Computed values

DFT-HSE06 predicts that orthorhombic V-Zn-Pt compound VZn₃Pt₅ (space group Imm2) (remark: doubtful: the cell and its end members may not have kept one structure) has an excess enthalpy over a mechanical mixture of I4/mmm VZn₈ and I4/mmm VPt₈ of -304.3 meV per atom.